First-principles data

Si2H6(ads) → 2 SiH3(ads) on Ru(10-15) with 5.9 preadsorbed Si atoms per nm², 1.35 nm² cell; optB88-vdW//rev-vdW-DF2 (remark: the same calculation in rev-vdW-DF2 missed its lab check on clean surfaces' barriers); reverse activation barrier from the separately adsorbed products 1.62 eV; energy of the transition state relative to the gas-phase reactant -2.86 eV
the reaction Si3H8* → SiH3SiHSiH3* + H* on Co/Si-terminated CoSi(100) precovered with 3.4 CO per nm², 1.17 nm² cell; optB88-vdW//rev-vdW-DF2 (remark: the same calculation in rev-vdW-DF2 missed its lab check on clean surfaces' barriers; an adsorbate has partly split; the barrier may be too low, as DFT didn't follow the whole path); reverse activation barrier from the separately adsorbed products 1.01 eV
cleavage of adsorbed SiHCl3 to adsorbed SiHCl2 plus adsorbed Cl on Ru/Si-terminated CsCl-type RuSi(110) precovered to 6.2 CO per nm², 0.97 nm² cell; RPBE//rev-vdW-DF2 (remark: the surface itself rearranges; DFT didn't follow the whole path); reverse activation barrier from the separately adsorbed products 2.09 eV
reaction BH3* + Cl* → BH2* + HCl* on Ir(111) precovered with 7.8 Cl per nm², 1.03 nm² cell; r2SCAN+rVV10//rev-vdW-DF2 (remark: the same calculation in rev-vdW-DF2 missed its lab check on clean surfaces' barriers; the layer rearranges into a higher form than its reference, and a lower one may exist; an adsorbed state may be short-lived; the search may have missed a lower arrangement of the layer; further bonds break past the saddle); reverse activation barrier from the separately adsorbed products 0.85 eV
formation of Al(CH3)2* and Cl* from Al(CH3)2Cl* on the Al/Ni-terminated NiAl(110) slab with CH3 preadsorbed at a surface density of 7.5 nm⁻², 0.94 nm² cell; rev-vdW-DF2 (remark: this method missed its lab check on clean surfaces' barriers; the layer rearranges into a higher form than its reference, and a lower one may exist; an adsorbed state may be short-lived; the layer has a lower arrangement that the search missed; the barrier may be far too high, as the path may not begin at the reactant's lowest pose); reverse activation barrier from the separately adsorbed products 0.79 eV
surface reaction SiH3Cl_ad → SiH3_ad + Cl_ad on Si-terminated TaSi2(10-12) in the presence of 7.9 coadsorbed Br per nm², 1.53 nm² cell; r2SCAN+rVV10//rev-vdW-DF2 (remark: the same calculation in rev-vdW-DF2 missed its lab check on clean surfaces' barriers; the surface itself rearranges; the layer rearranges into a lower form than its reference; an adsorbed state may be short-lived; the layer has a lower arrangement that the search missed; the layer rearranges into a higher form than its reference, and a lower one may exist; may include a further rebuilding of the surface); reverse activation barrier from the separately adsorbed products 0.85 eV
H elimination from adsorbed CH3CHCH2 to adsorbed CH2CHCH2 on Si-terminated IrSi(011) (lattice axes b < a < c) carrying 5.1 Cl/nm², 1.57 nm² cell; RPBE//rev-vdW-DF2 (remark: the layer rearranges into a higher form than its reference, and a lower one may exist); reverse activation barrier from the separately adsorbed products 0.50 eV; energy of the transition state less that on the clean surface, both relative to the gas 1.06 eV
splitting of Si3H8* into SiH3SiH2* and SiH3* on the silicon-terminated (10-12) face of NbSi2 already carrying 6.5 adsorbed bromine atoms per square nanometer, 1.53 nm² cell; rev-vdW-DF2 (remark: this method missed its lab check on clean surfaces' barriers; the surface itself rearranges; the layer rearranges into a higher form than its reference, and a lower one may exist; an adsorbed state may be short-lived; only an estimate, as no saddle converged); reverse activation barrier from the separately adsorbed products 2.61 eV
surface step SiH3CH3* → CH3* + SiH3* on Si-terminated tetragonal WSi2(112) with a preadsorbed W coverage of 18.5 nm⁻², 1.24 nm² cell; rev-vdW-DF2 (remark: this method missed its lab check on clean surfaces' barriers; an adsorbed state may be short-lived; the layer is metastable; only an estimate, as no saddle converged; further bonds break past the saddle); reverse activation barrier from the separately adsorbed products 0.96 eV
H2* → 2 H* on the (110) facet of Al3Ti, Al-terminated and precovered with 8.6 I per nm², 1.4 nm² cell; RPBE//rev-vdW-DF2 (remark: the surface itself rearranges; the layer rearranges into a lower form than its reference; an adsorbed state may be short-lived; the layer has a lower arrangement that the search missed; counts from the reactant's rearranged layer; the top may be too high, as its layer is in a higher form than the reactant's; the search may have missed a lower arrangement of the layer; may include a further rebuilding of the surface; a lower path may have been missed; DFT didn't follow the whole path); reverse activation barrier from the separately adsorbed products 1.89 eV
surface reaction Si3H8_ad → SiH3SiH2SiH2_ad + H_ad on Si-terminated Mo3Si(110) in the presence of 8.9 coadsorbed Cl per nm², 1.35 nm² cell; r2SCAN+rVV10//rev-vdW-DF2 (remark: the same calculation in rev-vdW-DF2 missed its lab check on clean surfaces' barriers; the surface itself rearranges; the layer rearranges into a higher form than its reference, and a lower one may exist; an adsorbed state may be short-lived; the barrier may be too high, as the path starts above the reactants' lowest state; the saddle has no imaginary mode on a rigid slab; the barrier may be too low, as DFT didn't follow the whole path); reverse activation barrier from the separately adsorbed products 1.39 eV
C54-TiSi2(111) surface step Si2H6(a) → SiH3SiH2(a) + H(a) (Si-terminated, 1.7 C6H6/nm² preadsorbed), 1.82 nm² cell; optB88-vdW//rev-vdW-DF2 (remark: the same calculation in rev-vdW-DF2 missed its lab check on clean surfaces' barriers); reverse activation barrier from the separately adsorbed products 0.37 eV; energy of the transition state relative to the gas-phase reactant -0.60 eV
Si2H6(ads) → 2 SiH3(ads) on Rh(211) with 5.6 preadsorbed Cl atoms per nm², 1.07 nm² cell; r2SCAN+rVV10//rev-vdW-DF2 (remark: the same calculation in rev-vdW-DF2 missed its lab check on clean surfaces' barriers; an adsorbed state may be short-lived; the path may rise further; only an estimate, as no saddle converged; the slab's lower magnetic state isn't used; the top lies below the separated reactants or products); reverse activation barrier from the separately adsorbed products 4.81 eV
surface step SiH3Cl* → SiH3* + Cl* on the Ni termination of δ-Ni2Si(100) (cell axes b < a < c) covered beforehand with 2.9 PF3 per nm², 1.05 nm² cell; optB88-vdW//rev-vdW-DF2 (remark: the same calculation in rev-vdW-DF2 missed its lab check on clean surfaces' barriers; the layer rearranges into a higher form than its reference, and a lower one may exist; the barrier may be too high, as the path starts above the reactants' lowest state); reverse activation barrier from the separately adsorbed products 0.99 eV
dissociation of adsorbed MoOCl4 into adsorbed MoCl4 and O on Cl-precovered Mo(321) (7.2 Cl atoms per nm²), 1.11 nm² cell; rev-vdW-DF2 (remark: this method missed its lab check on clean surfaces' barriers; the layer rearranges into a higher form than its reference, and a lower one may exist; an adsorbed state may be short-lived; it may split as it lands; further bonds break past the saddle); reverse activation barrier from the separately adsorbed products 1.46 eV
the reaction SiH4* → SiH3* + H* on Si-terminated tetragonal MoSi2(112) precovered with 16.9 F per nm², 1.24 nm² cell; rev-vdW-DF2 (remark: this method missed its lab check on clean surfaces' barriers; the surface itself rearranges; the layer rearranges into a higher form than its reference, and a lower one may exist; the layer has a lower arrangement that the search missed; may include a further rebuilding of the surface); reverse activation barrier from the separately adsorbed products 1.05 eV
elementary step Si3H8* → SiH3SiH2SiH2* + H* on CoSi2(111) (Si termination) with CH2CHCH2 pre-adsorbed at 6.3 per nm², 1.12 nm² cell; RPBE//rev-vdW-DF2 (remark: the surface itself rearranges; the layer rearranges into a higher form than its reference, and a lower one may exist; an adsorbed state may be short-lived; the barrier may be too high, as the path starts above the reactants' lowest state; the search may have missed a lower arrangement of the layer; a lower path may have been missed; only an estimate, as no saddle converged; the top lies below the separated reactants or products); reverse activation barrier from the separately adsorbed products -0.23 eV
cleavage of SiH3Cl* into SiH3* and Cl* on NiSi(111) with Ni/Si termination and 1.9 preadsorbed Cp per nm², 1.54 nm² cell; r2SCAN+rVV10//rev-vdW-DF2 (remark: the same calculation in rev-vdW-DF2 missed its lab check on clean surfaces' barriers); reverse activation barrier from the separately adsorbed products 1.57 eV; energy of the transition state relative to the gas-phase reactant -0.46 eV
the reaction SiH3CH3* → SiH2CH3* + H* on Si-terminated PtSi(011) (axes b < a < c) precovered with 5.1 F per nm², 1.58 nm² cell; rev-vdW-DF2 (remark: this method missed its lab check on clean surfaces' barriers); reverse activation barrier from the separately adsorbed products 0.35 eV
reaction Al(N(CH3)2)* → Al* + N(CH3)2* on Al/Rh-terminated RhAl(110) precovered with 4.0 Cl per nm², 1.01 nm² cell; optB88-vdW//rev-vdW-DF2 (remark: the same calculation in rev-vdW-DF2 missed its lab check on clean surfaces' barriers; the layer rearranges into a higher form than its reference, and a lower one may exist; an adsorbed state may be short-lived; the barrier may be too high, as the path starts above the reactants' lowest state); reverse activation barrier from the separately adsorbed products 0.34 eV
the reaction CuI* + H* → Cu* + HI* on Al-terminated θ-CuAl2(001) precovered with 19.2 H per nm², 1.46 nm² cell; RPBE//rev-vdW-DF2 (remark: the surface itself rearranges; the layer rearranges into a higher form than its reference, and a lower one may exist; the path's real top is probably higher; only an estimate, as no saddle converged); reverse activation barrier from the separately adsorbed products 0.77 eV